DFT results

Formula  System  Functional  Remark  ⁴⁷Ti Fermi contact term a_iso [MHz]  ⁴⁷Ti anisotropic hyperfine coupling b (A∥ = a + 2b) [MHz]  C_Q(⁴⁷Ti) [MHz]  net spin within the atom's Voronoi cell [electrons]
rutile TiO2  Ti vacancy defect (VTi), charge -1, spin 1/2, about C1 symmetry, nucleus: Ti with 6 O at 1.80 to 2.37 Å, 3.23 Å from the atom with the most spin  DD-PBE0 on HSE06 geometries  this charge is never the stable one; the state is in doubt  0.29  -0.39  29.3  0.000